CdZnO2 (Cm) / GW (G0W0@r2SCAN) / theoretical widest gap near the Fermi level 0.800 eV / theoretical gap between filled and empty levels 0.800 eV
BaMg2As2 (I4/mmm), (100) surface, 8.6 Å film / hybrid DFT (HSE06) / theoretical band gap 1.0 eV
SrCu (Pnma), La_{Sr} (7-fold site), substitution level 1/16 / MACE-MPA-0 (machine-learned potential) / substitution energy 0.0 eV
La2PtSi2 (C2/m), H_{i}[0], pure-element reservoirs, 30-atom supercell / PET-OMat-S (machine-learned potential) / formation energy -0.7 eV
Sc2RuZn2 (I4/mmm), (110) surface plane, 9.1-Å-thick slab / hybrid DFT (HSE06) (remark: doubtful: it includes the strain energy of another functional's geometry) / surface energy 1.5 J/m²
CuPtSb (F-43m), V_{Pt}[0], 24-atom supercell / vdW-DF-C09 / density of states within about 0.4 eV of the Fermi level 0.492 states/eV per atom
Sc6Se2Te3S (C2) / PET-OMAD-S (machine-learned potential) / transverse speed of sound in a polycrystal 2.747 km/s / elastic Debye temperature 326.8 K
Au8Ag3 (C2/m), (100) surface plane, 13.2-Å-thick slab / HISS / density of states within about 0.2 eV of the Fermi level 0.206 states/eV per atom
TaWMo4Al2 (R-3m), neutral Al-on-Mo antisite (8-fold site), 32-atom cell / DFT (r2SCAN) / density of states within about 0.4 eV of the Fermi level 0.837 states/eV per atom
HfZrTaTe2Se4 (Cm) / rMGGAC / density of states within about 0.4 eV of the Fermi level 0.378 states/eV per atom
Ta2Nb2TiC5 (R3m), Zr_{Nb} (site 2 of 2), substitution level 1/8 / DFT (r2SCAN) / lattice constant a 3.154 Å / lattice constant c 38.54 Å / mean distance from the doped site to its 6 nearest neighbours 2.276 Å / change in volume per atom 0.728 %
Cr2Rh3Zn (P4/mmm), (101) surface plane, 11.3-Å-thick slab / v2-sregTM (remark: doubtful) / net magnetic moment 0.4 μB per atom
double perovskite LiLa2RuO6, O_{i}[0], pure-element reservoirs, 40-atom supercell / MACE-MPA-0 (machine-learned potential) (remark: not the ground state) / formation energy 1.2 eV
SrCaIn2Al2Te4Se4 (P2) / hybrid DFT (HSE06) / volume 31 Å³ per atom
chalcopyrite cadmium silicon diarsenide, Ag_{Si}, substitution level 1/8 / DFT (r2SCAN) / substitution energy 2.4 eV
TiSi (titanium monosilicide) (Cmmm), (100) surface plane, 16.2-Å-thick slab / HSEsol / work function 3.9 eV
Zr3MoRu2Si3 (Amm2), (010) surface plane, 17.7-Å-thick slab / DFT (r2SCAN) / work function 3.9 eV
Y2CF2 (P-3m1), (11-20) surface, 5.4 Å film / HSE03+SOC (remark: doubtful: it includes the strain energy of another functional's geometry) / surface energy 1.7 J/m²
Y4InGaO (Pm) / DFT (PBEsol) / density of states within about 0.4 eV of the Fermi level 0.653 states/eV per atom / energy of mixing from Y4In2O and Y4Ga2O in the P21/m structure 12.97 meV/atom
LaGa3 (C2/m), Sn_{Ga} (site 3 of 3), substitution level 1/24 / SevenNet-l3i5 (machine-learned potential) / substitution energy 0.5 eV
Mg2In7 (P-31m) / DFT (r2SCAN) / lattice constant a 5.968 Å / lattice constant c 7.294 Å / density 6.292 g/cm³ / mean distance to the nearest neighbour 3.127 Å / shortest distance between two atoms 3.125 Å
Zr6CoIn2 (P-62m) / MACE-MPA-0 (machine-learned potential) / elastic constant C44 50.83 GPa / Poisson's ratio (Hill average) 0.320
NbSi2C3 (Imm2) / DFT (PBEsol) (remark: without LO-TO splitting) / highest zone-center phonon frequency 772 cm⁻¹
ScAgSe2 (P2_12_12_1), (001) surface plane, 13.1-Å-thick slab / DFT (r2SCAN) / surface energy 0.5 J/m²